Calculated properties

An ordered monolayer of the amine C10H6F17N (R-NH2 → RNH2*, R = 1H,1H,2H,2H-perfluorodecyl) on bare W(110) (2.83 molecules per nm², 1 per cell) was studied in rev-vdW-DF2 (remark: this kind of calculation missed its lab check), where its d_SAM (top uncoated-surface atom to top adsorbate atom, excl. H) equals 11.9 Å.
An ordered monolayer of the alkyne C10H18 (R-C≡CH → RCC* + ½ H2, R = octyl) on adsorbate-free Cu(111) surface (packing density 4.55 molecules/nm², 1 per supercell) was studied in rev-vdW-DF2 (remark: this kind of calculation missed its lab check), where its d_SAM (top uncoated-surface atom to top adsorbate atom, excl. H) equals 10.0 Å.
An ordered monolayer of the phosphonic acid C2H7O3P (R-PO(OH)2 → RPO3H* + H*, R = ethyl, H* on a surface anion) on adsorbate-free monoclinic HfO₂(1̄11) surface (packing density 4.58 molecules/nm², 2 per supercell) was studied in rev-vdW-DF2 (remark: this kind of calculation missed its lab check; a proton has passed between the heads, so the equation gives their average form), where its d_SAM (top uncoated-surface atom to top adsorbate atom, excl. H) equals 4.8 Å.
Within rev-vdW-DF2, an ordered monolayer of the thiol C12H26S (R-SH → RS* + H*, R = dodecyl, H* on a surface anion) on pristine α-Al₂O₃(0001) (packing density 5.11 molecules/nm², 1 per supercell) (remark: this kind of calculation missed its lab check) is found to have a d_SAM (top uncoated-surface atom to top adsorbate atom, excl. H) of 15.7 Å.